When a 2D form of thallium iodide is calculated with PBE0@PBE, the valence band maximum below the vacuum level is 6.04 eV.
We ran DFT-PBEsol on a sheet of BiSb3Se6 and found that its valence band maximum below the vacuum level is 5.63 eV.
When a 2D form of ordered WS1.5Se0.5 is calculated with DFT (r2SCAN) (remark: doubtful), the valence band maximum below the vacuum level is 5.91 eV.
We ran HSE06@PBE on a 2D form of Ga6TeSe2S3 (remark: doubtful) and found that its valence band maximum below the vacuum level is 6.52 eV.
We ran DFT-PBE on a sheet of Nb2HfMoS4Se4 (remark: doubtful) and found that its valence band maximum below the vacuum level is 5.80 eV.
When a 2D form of WSeTe is calculated with DFT-PBE (remark: doubtful), the valence band maximum below the vacuum level is 5.27 eV.
When a 2D form of ordered W0.5Mo0.5O2 is calculated with DFT (LDA), the valence band maximum below the vacuum level is 6.86 eV.
We ran DFT (r2SCAN) on a sheet of WRe2S3Se3 (remark: doubtful) and found that its valence band maximum below the vacuum level is 4.68 eV.
When a 2D form of ordered Sn0.5Ge0.5Bi2Te4 (uniaxially strained in-plane by +2%, normal to a shortest lattice vector, remaining dimensions unchanged) is calculated with HSEsol (remark: doubtful: the step to a band edge, which was taken from another method's bands, may not hold here), the valence band maximum below the vacuum level is 5.47 eV.
We ran DFT (LDA) on a sheet of Sc2Se2Te and found that its valence band maximum below the vacuum level is 5.72 eV.
We ran DFT-PBEsol on a 2D form of ordered Hf0.5Ti0.5SSe (+0.8% in-plane biaxial strain) and found that its valence band maximum below the vacuum level is 5.67 eV.
When a 2D form of tin selenide (using the GeSe cell parameters) is calculated with DFT (LDA), the valence band maximum below the vacuum level is 4.35 eV.
We ran DFT-PBE on a sheet of GaSe and found that its valence band maximum below the vacuum level is 5.80 eV.
We ran DFT (LDA) on a sheet of BiSb3Te6 and found that its valence band maximum below the vacuum level is 4.52 eV.
We ran DFT-PBEsol on a 2D form of hafnium diselenide and found that its valence band maximum below the vacuum level is 5.46 eV.
We ran HSE06@PBE on a 2D form of MoSeTe (-2.4% in-plane biaxial strain) (remark: doubtful) and found that its valence band maximum below the vacuum level is 5.56 eV.
When a 2D form of ordered W0.5Mo0.5S1.5Se0.5 is calculated with DFT-PBEsol (remark: doubtful), the valence band maximum below the vacuum level is 5.86 eV.
We ran rSCAN on a sheet of Hf2TeSeS2 (+1.5% biaxial strain in its plane) and found that its valence band maximum below the vacuum level is 6.01 eV.
We ran HSE06@PBE on a 2D form of Sb2STe2 (remark: doubtful) and found that its valence band maximum below the vacuum level is 5.77 eV.
We ran PBE0@PBE on a 2D form of indium monosulfide and found that its valence band maximum below the vacuum level is 6.54 eV.
We ran LAK on a 2D form of PbSnO2 (remark: doubtful) and found that its valence band maximum below the vacuum level is 5.96 eV.
We ran DFT-PBE on a 2D form of BiSbS3 (remark: doubtful) and found that its valence band maximum below the vacuum level is 6.19 eV.
We ran PBE+rVV10L on a 2D form of Bi2Te2Se (-0.75% in-plane biaxial strain) and found that its valence band maximum below the vacuum level is 5.37 eV.
We ran DFT-PBEsol on a sheet of SnZrTiS6 and found that its valence band maximum below the vacuum level is 6.46 eV.
We ran DFT-PBEsol on a 2D form of HgNiCl4 and found that its valence band maximum below the vacuum level is 6.74 eV.
When a 2D form of GST124 is calculated with DFT-PBEsol (remark: doubtful), the valence band maximum below the vacuum level is 4.55 eV.
We ran PBEsol+D3(BJ) on a 2D form of copper(I) iodide and found that its valence band maximum below the vacuum level is 4.64 eV.
When a sheet of CuBr is calculated with hybrid DFT (HSE06), the valence band maximum below the vacuum level is 6.37 eV.
When a 2D form of BiSb3Se2Te4 (+1.6% in-plane uniaxial strain perpendicular to the shortest lattice vector) is calculated with DFT-PBE, the valence band maximum below the vacuum level is 4.98 eV.
When a 2D form of gallium telluride (uniaxially strained in-plane by +3%, normal to a shortest lattice vector, remaining dimensions unchanged) is calculated with DFT-PBEsol, the valence band maximum below the vacuum level is 5.30 eV.
We ran DFT-PBE on a sheet of BiSbTe3 and found that its valence band maximum below the vacuum level is 5.24 eV.
When a sheet of BSb is calculated with DFT (LDA), the valence band maximum below the vacuum level is 4.70 eV.